Compound, Space group, Case, Theory, Remark, Result
Ge4Se3S, P-1, "O on Se's site, an ordered alloy, on the 2i site with 3 Ge neighbours at a mean 2.56 Å", r²SCAN+rVV10, this charge state isn't settled, "closest oxygen–germanium distance, charge state -2 1.90 angstrom; off-centre displacement of the O atom at charge -2 0.83 angstrom"
Ge4SeS3, P-1, "O on S's site, an ordered alloy, on the 2i site with 3 Ge neighbours at a mean 2.43 Å", DD-RSH-CAM, -, "closest oxygen–germanium distance, charge state 0 1.98 angstrom; off-centre displacement of the O atom at charge 0 0.52 angstrom; closest oxygen–germanium distance, charge state -2 1.82 angstrom; off-centre displacement of the O atom at charge -2 0.70 angstrom"